Calculated properties

NbVMo6 (P4/mmm), Re substituting for Mo (site 2 of 3), 1 in 24; r²SCAN; lattice parameter a 4.445 angstrom; unit-cell parameter c 6.291 angstrom; ⟨d⟩ from the doped site to its 8 NNs 2.730 angstrom; volumetric strain based on volume per atom -0.271 %
rhombohedral Sb2Te3, Si-for-Te substitution (Si_Te) (3-fold site), with 4.76% silicon; r2SCAN+rVV10; lattice parameter a 4.259 angstrom; unit-cell parameter c 30.66 angstrom; ⟨d⟩ from the doped site to its 3 NNs 2.712 angstrom; volumetric strain based on volume per atom -2.551 %
Li2UN2 (P-3m1, No. 164); GGA-PBEsol; lattice parameter a 3.448 angstrom; unit-cell parameter c 5.480 angstrom; crystal density 8.236 g cm⁻³; mean nearest-neighbour (NN) spacing 2.147 angstrom; minimum nearest-neighbour distance 2.099 angstrom
Rb2KAt3 (P-3m1, No. 164); HSE06; lattice parameter a 5.319 angstrom; unit-cell parameter c 13.05 angstrom; crystal density 4.363 g cm⁻³; mean nearest-neighbour (NN) spacing 3.745 angstrom; minimum nearest-neighbour distance 3.692 angstrom
Na2CoF2Cl2 (C2/m, No. 12), S-for-Cl substitution (S_Cl), sublattice concentration 1/8; GGA-PBEsol; lattice parameter a 11.85 angstrom; lattice constant b 3.576 angstrom; unit-cell parameter c 6.430 angstrom; ⟨d⟩ from the doped site to its 2 NNs 2.255 angstrom; volumetric strain based on volume per atom -0.586 %
HfMoSi (P31m, No. 157); r²SCAN; lattice parameter a 7.028 angstrom; unit-cell parameter c 3.454 angstrom
BiS2 (C2/m, No. 12), Te-for-S substitution (Te_S) (site 4 of 4), sublattice concentration 1/24; r2SCAN+D3(BJ); lattice parameter a 15.93 angstrom; lattice constant b 4.040 angstrom; unit-cell parameter c 11.44 angstrom; mean shortest interatomic distance from the doping site 2.409 angstrom; volumetric strain based on volume per atom 1.886 %
Hf5In (P-62m), Ti substituting for Hf (next to 10 Hf and 2 In), 1 in 30; r²SCAN; lattice parameter a 5.469 angstrom; unit-cell parameter c 5.072 angstrom; ⟨d⟩ from the doped site to its 12 NNs 3.118 angstrom; volumetric strain based on volume per atom -0.604 %
ordered ZnSn0.5Ge0.5P2 (I-4, No. 82); r²SCAN; lattice parameter a 5.548 angstrom; unit-cell parameter c 11.04 angstrom
Nb2RuTe4, (110) surface slab, thickness ≈ 11 Å, indices referred to the ordered cell; GGA-PBEsol; lattice parameter a 6.674 angstrom; lattice constant b 7.245 angstrom; mean nearest-neighbour (NN) spacing 2.638 angstrom; z_max − z_min of the atomic positions 9.512 angstrom
α-GaTe, In-for-Te substitution (In_Te) (site 3 of 3), sublattice concentration 1/18; r2SCAN+D3(BJ); lattice parameter a 17.38 angstrom; lattice constant b 4.149 angstrom; unit-cell parameter c 10.36 angstrom; ⟨d⟩ from the doped site to its 3 NNs 2.688 angstrom; volumetric strain based on volume per atom -1.949 %
SrPdF6 (R-3, No. 148), O-for-F substitution (O_F), sublattice concentration 1/24; GGA-PBEsol; lattice parameter a 5.417 angstrom; unit-cell parameter c 14.94 angstrom; mean shortest interatomic distance from the doping site 1.836 angstrom; volumetric strain based on volume per atom -0.790 %